With PBEsol, we obtain for ordered ZnSe₀.₇₅Te₀.₂₅ (I4̄2m) a ΔE_f of -0.59 eV/atom.

Calculations on CuSnSb₂ (I4̄2d) with PET-OMAD-S (machine-learned potential) yield a ΔE_f of 0.13 eV/atom.